Calculated properties

[r²SCAN] interface between IrSi and CdTe(110): interfacial energy = 1.63 J m-2